Computed values

HgLi₂S₂SnTe₂ (C2), applied [010]–[001] shear of +5.4%; PET-MAD-S 1.6 (machine-learned potential); strain energy Es: 4.910 meV per atom; τ: 1.079 GPa